Simulation summary

crystal	system	theory	remark	harmonic wavenumber [1/cm]
dried amorphous SiO2, with strained, exposed Si and 1.4 free OH per nm²	band of the bend of OH bonded to Si (one mode per cell) at the reacting site before the step O-H* + SiMe3(NMe2) → O-SiMe3* + HNMe2, 1.5 nm² cell	DFT (PBEsol)	such values missed their lab check in r2SCAN+rVV10; one small patch, and a learned potential made the glass	832